Relaxed structures from a DFT study of the asymmetric 48.9° grain boundary (1 -4 0)/(-10 -2 7) (Σ51) in L12 Al3Li

They can include metastable forms and reference structures, such as a clean host or a free molecule. Learned potentials proposed many of the starting structures, and made any amorphous part.

A form of the boundary (276 Al and 92 Li atoms), relaxed in r2SCAN:
368
Lattice="12.0028 0 -0.0059 0 16.4963 0.0059 1.0803 -1.0969 30.739" pbc="T T T"
Al 6.001 0 0
Al 10.002 0.016 -0.001
Al 0 8.248 0
Al 4.018 8.254 0.001
Al 7.969 8.253 0
Al 1.986 16.491 0.002
Li 3.977 1.934 0.487
Li 8.021 1.941 0.487
Li 12.005 1.946 0.493
Al 2.005 10.179 0.482
Al 6 10.185 0.472
Al 9.986 10.177 0.469
Al 1.998 3.885 0.983
Al 5.995 3.87 0.959
Al 10.012 3.883 0.974
Al 4.002 12.117 0.955
Al 7.997 12.121 0.954
Al 11.994 12.112 0.952
Al 6.004 14.07 1.439
Li 3.993 5.836 1.466
Li 8.006 5.825 1.462
Li 12.01 5.82 1.453
Al 1.998 14.071 1.462
Al 9.989 14.077 1.451
Al 9.998 7.753 1.926
Al 4.003 16.007 1.933
Al 8.004 16.017 1.936
Al 2.014 7.774 1.952
Al 5.994 7.77 1.956
Al 11.984 16.011 1.96
Al 5.993 1.443 2.416
Li 7.975 9.692 2.433
Li 11.988 9.671 2.389
Al 1.973 1.451 2.476
Al 10.02 1.47 2.482
Li 4.017 9.702 2.456
Al 3.978 3.387 2.924
Al 8.006 3.384 2.893
Al 12.02 3.395 2.923
Al 2.019 11.599 2.881
Al 6.007 11.619 2.905
Al 9.965 11.629 2.893
Al 5.983 5.329 3.342
Li 11.987 13.539 3.295
Li 4.028 13.556 3.339
Al 2.012 5.344 3.408
Al 10.024 5.325 3.392
Li 7.99 13.577 3.353
Al 3.951 7.307 3.943
Al 8.014 7.28 3.9
Al 12.024 7.278 3.862
Al 2.017 15.507 3.888
Al 6.014 15.519 3.868
Al 9.932 15.539 3.913
Li 3.918 0.951 4.374
Li 8.032 0.995 4.404
Al 2.044 9.25 4.405
Al 5.989 9.245 4.445
Al 9.94 9.216 4.355
Li 12.006 1.004 4.474
Al 11.997 11.116 4.727
Al 5.988 2.896 4.778
Al 2.006 2.928 4.941
Al 10.031 2.943 4.912
Al 8.002 11.113 4.893
Al 4.002 11.172 4.925
Li 8.015 4.871 5.201
Li 12.084 4.867 5.248
Al 2.025 13.098 5.211
Li 3.923 4.897 5.332
Al 6.074 13.124 5.266
Al 9.924 13.095 5.281
Al 5.984 6.767 5.627
Al 11.972 14.944 5.579
Al 10.068 6.784 5.74
Al 4.041 14.947 5.762
Al 1.99 6.873 5.949
Al 7.989 15.093 5.909
Al 5.895 0.561 6.147
Al 11.958 8.785 6.166
Li 7.913 8.587 6.559
Li 1.904 0.304 6.656
Li 4.091 8.757 6.721
Al 10.052 10.681 6.746
Li 10.075 0.552 6.768
Al 4.031 2.545 6.772
Al 8.031 2.621 6.77
Al 2.007 10.843 6.808
Al 5.991 10.866 6.893
Al 11.974 2.689 7.005
Al 6.01 4.379 7.017
Al 11.965 12.646 7.017
Li 8.004 12.723 7.337
Al 1.893 4.553 7.437
Al 11.101 5.29 7.703
Al 5.149 13.485 7.732
Li 2.32 13.744 8.015
Li 8.286 5.485 8.071
Al 11.9 15.267 8.147
Al 7.421 0.289 8.211
Al 5.882 7.023 8.185
Al 1.434 8.569 8.29
Li 4.485 -0.026 8.537
Li 10.517 8.192 8.646
Al 2.281 2.114 8.687
Al 3.234 6.648 8.661
Al 8.386 10.276 8.741
Al 9.276 14.935 8.669
Al 9.909 3.167 8.822
Al 3.911 11.404 8.796
Al 5.837 9.581 9.348
Li 11.827 1.317 9.428
Li 7.162 2.857 9.434
Al 5.135 4.751 9.433
Li 1.184 11.117 9.539
Al 11.138 13.02 9.472
Al 0.643 6.257 9.595
Al 6.653 14.514 9.597
Al 7.913 7.74 9.811
Al 1.865 16.005 9.824
Al 8.549 12.584 10.108
Al 9.193 0.884 10.188
Li 2.53 4.367 10.18
Al 3.243 9.137 10.223
Al 9.921 5.719 10.255
Li 3.892 13.999 10.303
Al 4.474 2.358 10.504
Al 10.508 10.589 10.539
Al 11.868 3.807 10.829
Li 5.19 7.225 10.783
Al 5.876 12.057 10.772
Al 11.214 15.485 10.776
Al 6.484 0.491 10.894
Al 0.526 8.71 10.926
Al 7.213 5.298 11.116
Al 1.23 13.571 11.157
Al 1.85 1.89 11.347
Li 7.839 10.121 11.378
Al 2.542 6.767 11.533
Al 8.549 15 11.549
Li 9.189 3.355 11.598
Al 3.198 11.597 11.585
Al 3.864 -0.054 11.75
Al 9.892 8.163 11.757
Al 4.527 4.798 12.059
Li 10.535 13.054 12.081
Al 11.168 1.413 12.17
Al 5.194 9.655 12.163
Li 11.873 6.258 12.281
Al 5.869 14.511 12.263
Al 6.516 2.877 12.418
Al 0.549 11.118 12.429
Al 7.223 7.691 12.58
Li 1.213 15.972 12.629
Al 1.84 4.321 12.831
Al 7.849 12.571 12.783
Al 8.504 0.929 12.915
Li 2.521 9.18 12.95
Al 9.213 5.768 13.065
Al 3.227 14.014 13.091
Al 9.873 10.615 13.249
Li 3.847 2.372 13.271
Al 4.532 7.24 13.473
Al 10.53 15.487 13.477
Al 11.19 3.827 13.577
Li 5.209 12.074 13.574
Al 5.863 0.431 13.709
Al 11.874 8.686 13.725
Li 6.543 5.299 13.914
Al 0.556 13.541 13.896
Al 1.188 1.883 14.094
Al 7.202 10.13 14.078
Al 1.857 6.742 14.26
Li 7.848 14.983 14.26
Al 8.526 3.35 14.377
Al 2.544 11.594 14.385
Al 3.206 -0.063 14.534
Li 9.209 8.18 14.524
Al 9.858 13.044 14.738
Al 3.853 4.804 14.76
Li 10.525 1.41 14.909
Al 4.531 9.655 14.904
Al 11.202 6.246 15.031
Al 5.195 14.493 15.046
Al 5.879 2.856 15.175
Li 11.885 11.109 15.181
Al 12.535 -0.543 15.364
Al 6.534 7.705 15.37
Li 1.183 4.301 15.559
Al 7.189 12.555 15.565
Al 7.873 0.917 15.694
Al 1.867 9.164 15.709
Al 8.537 5.756 15.836
Li 2.543 14 15.831
Al 3.21 2.367 16.002
Al 9.215 10.607 15.98
Li 3.859 7.231 16.216
Al 9.862 15.473 16.206
Al 10.525 3.816 16.355
Al 4.543 12.061 16.363
Li 5.22 0.428 16.48
Al 11.211 8.668 16.48
Al 11.88 13.528 16.646
Al 5.866 5.281 16.662
Al 12.512 1.869 16.844
Li 6.525 10.112 16.826
Al 1.194 6.724 17.014
Al 7.205 14.979 17.031
Li 7.859 3.336 17.166
Al 1.878 11.583 17.163
Al 2.538 -0.077 17.263
Al 8.537 8.17 17.267
Al 3.195 4.796 17.491
Li 9.221 13.039 17.469
Al 9.841 1.396 17.649
Al 3.856 9.642 17.675
Li 10.547 6.23 17.79
Al 4.564 14.481 17.825
Al 11.228 11.089 17.908
Al 5.219 2.84 17.957
Li 11.855 -0.562 18.111
Al 5.845 7.719 18.159
Al 12.52 4.292 18.311
Al 6.552 12.534 18.322
Al 7.199 0.899 18.477
Li 1.195 9.152 18.459
Al 7.874 5.755 18.577
Al 1.9 13.998 18.57
Li 2.533 2.357 18.659
Al 8.541 10.613 18.681
Al 3.176 7.248 18.983
Al 9.204 15.465 18.989
Li 3.879 12.055 19.142
Al 4.519 0.41 19.191
Al 9.87 3.813 19.155
Al 10.526 8.643 19.207
Li 5.229 5.29 19.362
Al 11.219 13.521 19.393
Al 11.838 1.839 19.583
Al 5.855 10.113 19.624
Al 12.542 6.701 19.814
Al 6.584 14.92 19.846
Al 1.2 11.603 19.911
Al 1.854 -0.074 19.964
Al 7.192 3.353 19.968
Li 7.878 8.185 19.957
Al 2.56 4.821 20.201
Al 8.595 13.053 20.236
Li 9.176 1.412 20.437
Al 9.825 6.274 20.517
Al 3.147 9.691 20.485
Al 4.52 2.827 20.631
Li 10.538 11.043 20.56
Al 3.875 14.527 20.552
Al 11.203 -0.594 20.916
Al 5.155 7.67 20.928
Al 6.415 0.897 21.143
Al 12.425 9.153 21.145
Li 11.884 4.293 21.201
Al 1.93 2.39 21.268
Al 7.933 10.659 21.307
Li 5.906 12.553 21.306
Li 1.242 14.094 21.312
Al 7.231 5.83 21.392
Al 9.158 4.006 21.944
Al 3.159 12.243 21.918
Al 4.682 5.134 21.999
Al 3.792 0.475 22.071
Li 2.551 7.218 22.094
Al 9.834 8.762 22.079
Al 10.787 13.297 22.053
Li 8.583 15.436 22.203
Al 11.634 6.842 22.45
Al 5.647 15.121 22.529
Al 1.168 0.143 22.593
Al 7.186 8.388 22.554
Li 10.748 1.666 22.725
Li 4.782 9.926 22.669
Al 7.919 1.925 23.008
Al 1.967 10.121 23.037
Al 11.175 10.858 23.303
Li 5.064 2.687 23.403
Al 1.103 2.764 23.723
Al 7.059 11.032 23.722
Al 1.094 12.722 23.735
Al 7.077 4.545 23.847
Al 11.061 4.568 23.932
Al 3.016 4.73 23.994
Li 8.977 6.653 24.019
Al 5.037 12.789 23.97
Al 9.037 12.866 23.968
Li 2.994 14.858 23.972
Li 11.164 15.107 24.084
Li 5.155 6.823 24.181
Al 1.11 6.626 24.574
Al 7.173 14.85 24.593
Al 5.079 0.318 24.831
Al 11.079 8.537 24.791
Al 9.027 0.463 24.978
Al 3.001 8.627 24.999
Al 7.084 8.643 25.113
Al 1.096 0.467 25.161
Li 9.146 10.514 25.408
Al 3.144 2.316 25.459
Al 6.994 2.286 25.474
Al 11.043 2.312 25.529
Li 0.984 10.543 25.492
Li 5.053 10.539 25.539
Al 9.066 4.239 25.815
Al 5.066 4.297 25.847
Al 3.037 12.467 25.828
Al 11.062 12.483 25.799
Al 1.071 4.294 26.013
Al 7.08 12.515 25.962
Al 7.08 6.165 26.295
Al 11.024 6.161 26.335
Li 1.062 14.407 26.266
Li 5.037 14.416 26.336
Al 3.128 6.195 26.385
Li 9.15 14.459 26.366
Al 3.136 -0.128 26.827
Al 5.054 8.13 26.84
Al 9.117 8.104 26.797
Al 7.054 -0.108 26.872
Al 11.052 -0.097 26.852
Al 1.044 8.132 26.878
Al 3.044 10.085 27.347
Al 11.057 10.066 27.332
Li 5.078 1.834 27.387
Li 1.081 1.872 27.445
Li 9.04 1.855 27.401
Al 7.085 10.082 27.398
Al 3.103 3.782 27.847
Al 7.061 3.792 27.834
Al 1.048 12.015 27.817
Al 5.062 12.027 27.847
Al 9.09 12.023 27.816
Al 11.049 3.812 27.859
Li 5.093 5.719 28.307
Li 9.052 5.709 28.284
Al 3.048 13.94 28.258
Al 7.075 13.967 28.324
Al 11.095 13.959 28.264
Li 1.08 5.739 28.351
Al 1.085 -0.601 28.78
Al 5.065 -0.607 28.804
Al 9.065 -0.597 28.807
Al 7.074 7.64 28.784
Al 11.054 7.636 28.788
Al 3.07 7.657 28.814
Al 3.079 1.334 29.289
Al 7.064 1.341 29.301
Al 11.07 1.339 29.278
Li 1.058 9.59 29.287
Li 5.062 9.585 29.278
Li 9.075 9.574 29.274
Al 1.074 3.298 29.788
Al 5.071 3.289 29.785
Al 9.066 3.294 29.785
Al 3.056 11.527 29.766
Al 7.074 11.54 29.781
Al 11.07 11.526 29.757
Li 1.063 13.465 30.247
Al 3.082 5.233 30.271
Al 7.068 5.225 30.268
Al 11.063 5.232 30.258
Li 5.047 13.47 30.253
Li 9.091 13.476 30.253

A form of the boundary (288 Al and 96 Li atoms), relaxed in r2SCAN:
384
Lattice="12.0028 0 0.001 0 16.4963 0.001 2.3687 -4.1635 31.964" pbc="T T T"
Li 0 0 0
Li 8.012 0.005 0.01
Al 6.001 8.248 0
Al 10.002 8.243 0.004
Al 1.989 1.94 0.496
Al 5.997 1.94 0.477
Al 10.008 1.944 0.503
Al 4.013 10.194 0.477
Al 8.011 10.181 0.484
Al 11.997 10.189 0.47
Li 3.986 3.885 0.959
Li 8.009 3.882 0.973
Li 11.997 3.881 0.989
Al 2.002 12.134 0.955
Al 6.007 12.125 0.971
Al 10.003 12.128 0.971
Al 5.997 5.813 1.429
Al 4.004 14.065 1.443
Al 12.005 14.06 1.441
Al 1.994 5.827 1.454
Al 10.008 5.813 1.46
Al 8.003 14.065 1.459
Li 3.994 7.776 1.923
Li 8.01 7.77 1.943
Li 12.002 7.76 1.925
Al 1.999 16.007 1.933
Al 6.006 16.008 1.935
Al 9.999 16.021 1.954
Al 4.003 1.459 2.409
Al 8.003 1.464 2.43
Al 2.01 9.713 2.398
Al 5.99 9.71 2.449
Al 10.011 9.698 2.437
Al 11.988 1.459 2.453
Al 1.978 3.407 2.919
Al 5.999 3.389 2.885
Li 7.992 11.624 2.92
Li 11.992 11.632 2.882
Li 4.023 11.663 2.925
Al 10.01 3.407 2.97
Al 3.98 5.325 3.384
Al 8.01 5.327 3.376
Al 12.015 5.327 3.391
Al 2.017 13.555 3.38
Al 6.022 13.557 3.404
Al 9.977 13.579 3.416
Al 5.995 7.259 3.813
Li 4.023 15.528 3.834
Li 11.998 15.495 3.81
Al 2.015 7.289 3.851
Al 10.019 7.26 3.863
Li 7.998 15.513 3.857
Al 2.018 1 4.348
Al 12.038 9.202 4.302
Al 6.016 0.987 4.359
Al 9.919 0.959 4.445
Al 3.953 9.249 4.356
Al 8.031 9.216 4.378
Li 3.934 2.905 4.822
Al 2.064 11.18 4.844
Li 8.028 2.944 4.881
Li 11.978 2.979 4.923
Al 5.999 11.205 4.932
Al 9.952 11.169 4.874
Al 5.981 4.842 5.237
Al 11.992 13.108 5.278
Al 2.009 4.834 5.41
Al 10.021 4.888 5.419
Al 8.019 13.049 5.429
Al 4.008 13.115 5.405
Li 8.025 6.822 5.701
Li 12.089 6.754 5.704
Al 2.086 15.088 5.703
Al 6.033 15.073 5.734
Li 3.891 6.833 5.804
Al 9.933 15.027 5.854
Al 11.975 0.518 6.061
Al 5.948 8.723 6.067
Al 10.129 8.703 6.219
Al 3.999 0.466 6.308
Al 7.946 0.531 6.418
Li 1.951 8.769 6.474
Al 5.903 2.518 6.617
Al 12.005 10.722 6.559
Al 1.958 2.301 6.957
Li 7.957 10.461 6.997
Al 4.044 4.44 7.238
Li 4.066 10.671 7.213
Li 10.026 2.523 7.295
Al 7.981 4.551 7.272
Al 1.984 12.745 7.256
Al 11.991 4.517 7.432
Al 5.983 12.771 7.399
Al 5.991 6.316 7.462
Al 12.116 14.739 7.497
Li 10.295 12.722 7.577
Al 7.955 14.654 7.813
Al 1.922 6.337 7.928
Al 11.066 7.12 8.16
Al 5.178 15.379 8.222
Al 2.475 -0.595 8.4
Al 12.064 0.723 8.622
Li 8.256 7.296 8.611
Al 5.842 8.862 8.631
Al 7.447 2.208 8.67
Al 1.36 10.461 8.779
Li 4.49 1.834 8.971
Li 9.337 0.295 9.105
Al 2.29 3.906 9.13
Al 3.181 8.496 9.115
Li 10.463 9.978 9.094
Al 8.225 12.154 9.166
Al 9.89 5.013 9.284
Al 3.83 13.337 9.252
Al 5.754 11.422 9.808
Li 11.811 3.176 9.909
Al 5.11 6.582 9.864
Al 11.148 14.868 9.909
Al 7.168 4.714 9.967
Al 12.608 8.109 10.04
Li 1.15 13.001 9.984
Al 6.7 -0.102 10.05
Al 7.854 9.585 10.287
Al 1.956 1.356 10.351
Al 8.543 14.452 10.537
Li 2.516 6.188 10.65
Al 9.211 2.738 10.657
Al 9.921 7.596 10.736
Al 3.192 11.014 10.672
Li 3.919 -0.608 10.777
Al 4.486 4.185 10.933
Al 10.448 12.437 10.921
Al 11.226 0.829 11.198
Li 5.151 9.057 11.221
Al 5.862 13.925 11.189
Al 11.848 5.671 11.297
Li 6.516 2.33 11.384
Al 12.483 10.569 11.373
Al 7.202 7.124 11.549
Al 1.21 -1.098 11.628
Al 1.841 3.754 11.814
Li 7.798 11.999 11.826
Al 2.522 8.617 11.947
Al 8.559 0.355 11.993
Li 9.169 5.185 12.037
Al 3.176 13.459 12.027
Al 9.855 10.041 12.198
Al 3.879 1.826 12.253
Li 10.5 -1.597 12.529
Al 4.525 6.636 12.501
Al 11.19 3.26 12.63
Al 5.164 11.526 12.592
Al 5.868 -0.121 12.721
Li 11.854 8.129 12.739
Al 6.515 4.717 12.889
Al 12.504 12.974 12.863
Al 7.192 9.549 13.031
Li 1.214 1.328 13.093
Al 7.833 14.429 13.249
Al 1.833 6.182 13.28
Al 8.513 2.778 13.379
Li 2.492 11.037 13.376
Al 3.199 -0.612 13.549
Al 9.187 7.62 13.514
Li 3.843 4.227 13.728
Al 9.842 12.472 13.698
Al 10.535 0.835 13.929
Al 4.517 9.087 13.899
Al 11.179 5.688 14.02
Li 5.184 13.948 13.994
Al 5.858 2.293 14.2
Al 11.831 10.547 14.177
Al 12.532 -1.111 14.361
Li 6.536 7.144 14.367
Al 7.179 11.99 14.524
Al 1.182 3.743 14.565
Li 7.85 0.349 14.704
Al 1.844 8.607 14.686
Al 8.514 5.202 14.832
Al 2.515 13.457 14.821
Al 3.193 1.802 15.021
Li 9.17 10.045 14.985
Al 9.85 -1.602 15.209
Al 3.855 6.653 15.205
Li 10.523 3.254 15.347
Al 4.513 11.514 15.319
Al 5.186 -0.13 15.497
Al 11.173 8.114 15.473
Al 5.862 4.711 15.654
Li 11.855 12.961 15.651
Al 12.533 1.306 15.836
Al 6.513 9.563 15.819
Al 7.187 -2.081 15.982
Li 1.186 6.167 15.982
Al 7.861 2.772 16.145
Al 1.841 11.028 16.128
Li 2.52 -0.626 16.313
Al 8.512 7.623 16.31
Al 3.202 4.221 16.491
Al 9.188 12.464 16.467
Al 9.861 0.821 16.645
Li 3.851 9.081 16.617
Al 10.519 5.682 16.759
Al 4.524 13.937 16.756
Al 11.181 10.533 16.943
Li 5.204 2.29 16.979
Al 11.86 -1.122 17.143
Al 5.86 7.133 17.132
Al 12.53 3.728 17.278
Li 6.525 11.985 17.26
Al 7.195 0.345 17.44
Al 13.192 8.592 17.4
Li 7.838 5.191 17.597
Al 1.842 13.446 17.603
Al 2.543 1.788 17.787
Al 8.516 10.041 17.764
Al 3.195 6.647 17.944
Li 9.19 -1.614 17.97
Al 3.84 11.5 18.035
Al 9.858 3.248 18.065
Li 10.532 8.108 18.236
Al 4.532 -0.137 18.266
Al 5.187 4.714 18.45
Al 11.175 12.947 18.415
Li 11.882 1.297 18.588
Al 5.861 9.557 18.585
Al 6.542 -2.094 18.716
Al 12.541 6.153 18.684
Al 7.182 2.785 18.933
Li 13.16 11.007 18.871
Al 1.871 -0.64 19.101
Al 7.859 7.618 19.075
Li 2.521 4.206 19.225
Al 8.506 12.455 19.243
Al 3.184 9.075 19.334
Al 9.21 0.808 19.372
Li 3.874 13.932 19.435
Al 9.849 5.699 19.463
Al 10.495 10.508 19.712
Al 4.519 2.294 19.766
Al 11.198 -1.124 19.937
Li 5.206 7.149 19.927
Al 11.853 3.717 20.017
Al 5.815 11.98 19.971
Li 6.576 0.335 20.138
Al 12.534 8.581 20.15
Al 13.164 13.433 20.336
Al 7.172 5.211 20.415
Al 1.892 1.766 20.591
Li 7.858 10.005 20.58
Li 9.223 3.277 20.743
Al 2.526 6.664 20.667
Al 8.513 -1.59 20.775
Al 3.148 11.505 20.766
Al 3.926 -0.102 21.043
Al 9.888 8.149 21.031
Al 4.454 4.739 21.228
Li 10.455 12.943 21.187
Al 11.182 1.321 21.292
Li 11.859 6.147 21.314
Al 5.164 9.597 21.307
Al 5.831 -2.117 21.427
Al 12.419 10.978 21.613
Al 6.52 2.75 21.677
Al 1.766 4.225 21.924
Al 7.674 12.436 21.914
Li 13.224 -0.667 21.98
Al 7.207 7.621 21.997
Al 3.226 -2.533 22.055
Al 9.265 5.752 22.1
Li 2.563 9.159 22.055
Al 8.62 0.913 22.156
Al 10.544 -1.003 22.712
Al 4.484 7.322 22.68
Al 6.15 0.181 22.798
Al 11.193 3.839 22.849
Al 12.084 8.429 22.834
Li 3.911 2.357 22.87
Li 5.037 12.04 22.859
Li 9.884 10.501 22.994
Al 13.014 1.874 23.185
Al 8.533 3.473 23.333
Al 6.927 10.127 23.294
Al 2.31 11.612 23.342
Li 6.118 5.038 23.353
Al 11.899 12.929 23.564
Al 9.197 -3.044 23.742
Al 3.308 5.215 23.804
Al 12.453 5.997 24.036
Al 6.419 -2.319 24.151
Li 4.079 -0.387 24.387
Al 2.258 -2.404 24.467
Al 8.383 6.019 24.503
Al 2.383 7.817 24.532
Al 8.391 -0.437 24.565
Al 12.39 -0.41 24.708
Al 6.394 7.784 24.692
Al 10.331 7.895 24.726
Li 4.348 9.812 24.669
Li 10.309 1.664 24.751
Li 6.417 1.874 24.967
Al 12.416 10.034 25.007
Al 8.471 9.817 25.347
Al 2.369 1.612 25.405
Li 12.423 3.566 25.49
Al 6.428 11.804 25.546
Al 4.246 3.632 25.745
Al 10.375 11.869 25.656
Al 8.426 3.612 25.897
Al 2.399 11.817 25.904
Al 4.441 -2.692 26.11
Al 8.341 -2.738 26.23
Li 10.483 5.502 26.16
Al 12.288 -2.754 26.261
Li 6.349 5.513 26.263
Li 2.286 5.581 26.26
Al 6.355 -0.715 26.535
Al 4.353 7.447 26.546
Al 10.367 -0.78 26.559
Al 12.366 7.501 26.554
Al 2.382 -0.774 26.686
Al 8.393 7.492 26.727
Al 8.375 1.13 27.032
Li 2.396 9.356 27.041
Al 4.422 1.166 27.09
Al 12.31 1.155 27.12
Li 6.346 9.391 27.083
Li 10.44 9.43 27.142
Al 4.456 11.376 27.519
Al 6.343 3.119 27.586
Al 10.421 3.085 27.608
Al 8.358 11.348 27.605
Al 12.356 11.335 27.616
Al 2.337 3.133 27.662
Li 6.376 -3.178 28.107
Li 10.352 -3.194 28.13
Al 12.36 5.046 28.114
Al 4.355 5.075 28.101
Li 2.376 -3.161 28.154
Al 8.379 5.076 28.151
Al 4.397 -1.245 28.548
Al 8.352 -1.223 28.56
Al 12.357 -1.22 28.584
Al 2.36 7.008 28.573
Al 6.364 7.008 28.588
Al 10.394 7.01 28.58
Li 6.383 0.711 29.044
Li 10.352 0.672 29.039
Al 4.365 8.928 28.994
Al 12.397 8.927 29.045
Li 2.382 0.703 29.082
Al 8.375 8.946 29.079
Al 4.363 2.636 29.527
Al 8.384 2.624 29.515
Al 2.386 10.876 29.511
Al 6.371 10.87 29.534
Al 12.364 2.621 29.566
Al 10.371 10.876 29.555
Al 4.375 -3.687 30.01
Al 8.368 -3.674 30.029
Al 12.375 -3.672 30.031
Li 2.373 4.574 30.039
Li 6.364 4.564 30.021
Li 10.381 4.559 30.041
Al 2.37 -1.726 30.523
Al 6.371 -1.73 30.506
Al 10.37 -1.73 30.521
Al 4.366 6.522 30.504
Al 8.377 6.522 30.535
Al 12.38 6.508 30.51
Al 4.371 0.207 30.993
Al 8.367 0.21 30.993
Al 12.372 0.201 31.009
Li 10.388 8.449 31.005
Li 2.377 8.454 30.975
Li 6.365 8.453 30.991
Al 2.377 2.146 31.494
Al 10.361 2.14 31.487
Al 6.364 2.154 31.48
Al 4.367 10.39 31.461
Al 8.377 10.394 31.487
Al 12.386 10.395 31.468
Al 4.372 4.092 31.96
Li 6.362 12.329 31.954
